With r2SCAN, we obtain for a (102)-oriented tetragonal Cu₄TiS₄ surface [I4̄2m] (Cu₄TiS₄ termination above Cu₄TiS₄) an out-of-plane displacement of outer titanium atoms (positive away from the slab centre) of 0.07 Å.
With r2SCAN, we obtain for a (010)-oriented monoclinic Bi₂Te₂O₇ surface [C2/m] (Bi termination above 2 O) an out-of-plane displacement of outer bismuth atoms (positive away from the slab centre) of -0.19 Å.
With r2SCAN, we obtain for the (10-2) surface of SrInTaO5 [C2/c] (ending in O over O and SrInTaO) an out-of-plane displacement of outer oxygen atoms (positive away from the slab centre) of 0.18 Å.
With r2SCAN, we obtain for the (10-10) surface of 2H-SiC [P63mc] (ending in SiC over SiC) an out-of-plane displacement of outer silicon atoms (positive away from the slab centre) of -0.25 Å and an out-of-plane displacement of outer carbon atoms (positive away from the slab centre) of -0.09 Å.
With r2SCAN, we obtain for a (001)-oriented tetragonal RuZn₃ surface [I4/mmm] (a half-occupied layer of Zn termination above Zn) an out-of-plane displacement of outer zinc atoms (positive away from the slab centre) of -0.22 Å.
With r2SCAN, we obtain for the (101) surface of B19 TiPt [Pmma] (ending in Ti over Pt) an out-of-plane displacement of outer titanium atoms (positive away from the slab centre) of -0.32 Å.
With r2SCAN, we obtain for a (103)-oriented tetragonal La₃V₂N₆ surface [I4/mmm] (La termination above 2 N) an out-of-plane displacement of outer lanthanum atoms (positive away from the slab centre) of -0.18 Å.
Calculations on a (001)-oriented orthorhombic silver dicyanamide surface [Pnma] (N termination above CN and AgC) with r2SCAN+rVV10 yield an out-of-plane displacement of outer nitrogen atoms (positive away from the slab centre) of -0.02 Å.
Calculations on a (111)-oriented orthorhombic Nb₂Co₇ surface [Fmmm] (a half-occupied layer of Co termination above Nb) with r2SCAN yield an out-of-plane displacement of outer cobalt atoms (positive away from the slab centre) of 0.06 Å.
With r2SCAN, we obtain for a (101̄1)-oriented rhombohedral Li₂BaMg₂Si₂ surface [R3̄m] (Li termination above Si) an out-of-plane displacement of outer lithium atoms (positive away from the slab centre) of -0.08 Å.
Calculations on a (112)-oriented tetragonal LaPd₂Ga₂ surface [P4/nmm] (PdGa termination above La₂Pd₂Ga₂) with r2SCAN yield an out-of-plane displacement of outer palladium atoms (positive away from the slab centre) of -0.46 Å and an out-of-plane displacement of outer gallium atoms (positive away from the slab centre) of -0.14 Å.
Calculations on the (311) surface of rock-salt AgCl [Fm-3m] (ending in half a plane of Ag over Cl) with r2SCAN yield an out-of-plane displacement of outer silver atoms (positive away from the slab centre) of -1.03 Å.
Calculations on the (110) surface of Mo3Ir [Pm-3n] (ending in half a plane of Mo over Mo and Ir) with r2SCAN yield an out-of-plane displacement of outer molybdenum atoms (positive away from the slab centre) of -0.26 Å.
With r2SCAN, we obtain for the (110) surface of BaVO3 [Pm-3m] (ending in half a plane of O over BaVO) an out-of-plane displacement of outer oxygen atoms (positive away from the slab centre) of -0.11 Å.
With r2SCAN+rVV10, we obtain for a (101̄4)-oriented rhombohedral GeSbTe₃ surface [R3̄] (Te termination above Te, Sb and Ge) an out-of-plane displacement of outer tellurium atoms (positive away from the slab centre) of -0.04 Å.
Calculations on the (110) surface of Ca2HfS4 [Cmmm] (ending in half a plane of Ca over S) with r2SCAN yield an out-of-plane displacement of outer calcium atoms (positive away from the slab centre) of -0.40 Å.